First-principles data

formula	system	functional	remark	result
bare C54-TiSi2(001)	reaction C4H10O3P* + H2 → BuPO3H2 + H* at a full inhibitor layer of butylphosphonic acid (bound by BuPO3H2 → PC4H10O3* + H*; 3.8 per nm²), 1.57 nm² cell, gas at 10 Pa	transition-state theory on r²SCAN+rVV10	this method missed its lab check on layers' densities and losses; a higher saddle may lie on the way; may be too slow, as its settled product isn't used; the slab has a lower form	Arrhenius activation energy of the reaction from the adsorbed state at 250 °C 0.79 eV; log10 of the prefactor of the reaction from the adsorbed state in s⁻¹ at 250 °C 11.9; base-10 logarithm of the unimolecular rate constant from the adsorbed state in s⁻¹ at 250 °C 4.3; common logarithm of the rate coefficient for the reverse process (per second) at 250 °C 12.3; log10 of the reactive sticking coefficient at 250 °C -31.1
clean W(110)	reaction [C6H6N]* + Ta(NMe2)5 → NMe2* + [C6H6N]Ta(NMe2)4* (Ta(NMe2)5 = pentakis(dimethylamido)tantalum) at a full inhibitor layer of aniline (bound by aniline → C6H6N* + ½ H2; 2.7 per nm²), less one molecule per cell,, 1.48 nm² of surface per supercell	rev-vdW-DF2//r²SCAN+rVV10	not checked against measurements	energy of the adsorbed products relative to the separated reactants -0.61 eV
alpha-cristobalite SiO2(101) with a surface Cl concentration of 4.9 atoms nm⁻²	reaction RuCp2 → Ru(C5H5)* + C5H5* (opening one of the surface's Si-O bonds; RuCp2 = bis(cyclopentadienyl)ruthenium), 1.63 nm² of surface per supercell	rev-vdW-DF2//r²SCAN+rVV10	r2SCAN+rVV10 missed its lab check on barriers; other bonds change too	activation barrier relative to the adsorbed state 5.83 eV; transition-state energy relative to the separated reactants 5.41 eV
clean TiN (100) facet	reaction MoCl5 → MoCl4* + Cl* at a full inhibitor layer of CF3C2H4SH (bound by CF3C2H4SH → C3H4SF3* + ½ H2; 5.6 per nm²), less one molecule per cell,, cell footprint 1.78 nm², gas pressure set to 10 Pa	transition-state theory on r²SCAN+rVV10	not checked against measurements; its electronic state is in doubt; with estimated vibrations	Arrhenius activation energy of the reaction from the adsorbed state at 400 °C 0.98 eV; log10 of the prefactor of the reaction from the adsorbed state in s⁻¹ at 400 °C 10.8; base-10 logarithm of the unimolecular rate constant from the adsorbed state in s⁻¹ at 400 °C 3.4; log10(forward TOF / s⁻¹) at 400 °C, without the back reaction -6.0